Computed values

GaSb [F-43m], antiphase boundary on (110), under 3% tensile strain along the plane's normal, counting the work against that constant stress, repeated every 32 Å / r2SCAN meta-GGA (remark: not checked against measurements) / calculated narrowing of the energy gap E_g 0.075 eV / valence-band offset relative to the perfect crystal (positive when the edge is higher) 0.022 eV / ΔE_c relative to the perfect crystal (positive = higher in energy) -0.053 eV
AlAs (aluminium arsenide) [No. 216], (110) APB, after sliding sideways from the ideal structure, repeated every 30 Å / r2SCAN meta-GGA (remark: not checked against measurements) / calculated narrowing of the energy gap E_g 0.582 eV / valence-band offset relative to the perfect crystal (positive when the edge is higher) 0.495 eV / ΔE_c relative to the perfect crystal (positive = higher in energy) -0.087 eV
BAs (boron monoarsenide) [No. 216], (112) APB, mean of two inequivalent boundaries, repeated every 30 Å / HSE06 on r²SCAN geometries (remark: not checked against measurements) / calculated narrowing of the energy gap E_g 0.598 eV / valence-band offset relative to the perfect crystal (positive when the edge is higher) 0.152 eV / ΔE_c relative to the perfect crystal (positive = higher in energy) -0.446 eV / calculated bandgap of the fault-free crystal 1.827 eV
GaAs (gallium monoarsenide) [No. 216], (110) APB with an in-plane rigid-body translation, after sliding sideways from the ideal structure, repeated every 30 Å / HSE06 on r²SCAN geometries (remark: not checked against measurements; a shift away from the gap comes only from the repetition) / calculated narrowing of the energy gap E_g 0.135 eV / valence-band offset relative to the perfect crystal (positive when the edge is higher) 0.159 eV / ΔE_c relative to the perfect crystal (positive = higher in energy) 0.024 eV
C [Fd-3m], intrinsic stacking fault on (111), under 2% compressive biaxial strain in the plane, repeated every 47 Å / TASK on r²SCAN geometries (remark: not checked against measurements; a shift away from the gap comes only from the repetition) / calculated narrowing of the energy gap E_g 0.008 eV / valence-band offset relative to the perfect crystal (positive when the edge is higher) 0.048 eV / ΔE_c relative to the perfect crystal (positive = higher in energy) 0.040 eV
SiC (carborundum) [No. 186], (3,1) single Shockley-type stacking fault on (0001), 4H polytype, Zhdanov numbers counted towards the Si face, under 3% tensile strain along the plane's normal, counting the work against that constant stress, repeated every 52 Å / TASK on r²SCAN geometries (remark: not checked against measurements; a shift away from the gap comes only from the repetition) / calculated narrowing of the energy gap E_g 0.130 eV / valence-band offset relative to the perfect crystal (positive when the edge is higher) -0.003 eV / ΔE_c relative to the perfect crystal (positive = higher in energy) -0.134 eV
BeO (beryllium monoxide) [No. 186], inversion boundary (IDB* model) with (101̄0) boundary plane, under 3% tensile strain along the plane's normal, counting the work against that constant stress, repeated every 31 Å / HSE06 on r²SCAN geometries (remark: not checked against measurements) / calculated narrowing of the energy gap E_g 0.036 eV / valence-band offset relative to the perfect crystal (positive when the edge is higher) 0.024 eV / ΔE_c relative to the perfect crystal (positive = higher in energy) -0.012 eV / calculated bandgap of the fault-free crystal 9.187 eV
InP (indium monophosphide) [No. 216], intrinsic SF on (111), under 3% compressive strain along the plane's normal, counting the work against that constant stress, repeated every 46 Å / HSE06 on r²SCAN geometries (remark: not checked against measurements; a shift away from the gap comes only from the repetition) / calculated narrowing of the energy gap E_g -0.026 eV / valence-band offset relative to the perfect crystal (positive when the edge is higher) -0.009 eV / ΔE_c relative to the perfect crystal (positive = higher in energy) 0.017 eV